First-principles data

Calculations on Tl₃MnNp₂Te₆ (C2/m) with r²SCAN+rVV10 yield a magnetic moment of 1.01 μB per atom.

With r²SCAN+U, we obtain for Ba₂UVO₆ (R3̄m) a magnetic moment of 0.30 μB per atom.